| formula | case | theory | remark | result |
|---|---|---|---|---|
| pristine free-standing h-BN monolayer with one C atom on its surface | at the transition state for permeation | r2SCAN+rVV10 | bonds of the sheet break open | energy penalty for distortion of the host sheet 7.29 eV; total magnetization 0.00 Bohr magnetons |
| single Pb atom on S-deficient freestanding monolayer GaS, one S atom removed from the top surface | at the saddle point for penetration through the sheet | r2SCAN+rVV10 | - | structural deformation energy of the sheet 5.88 eV |